Computed values

SnZnLi2S2Se2 in C2 by DFT (PBEsol) => Debye temperature Θ_D from the average sound velocity 246.4 K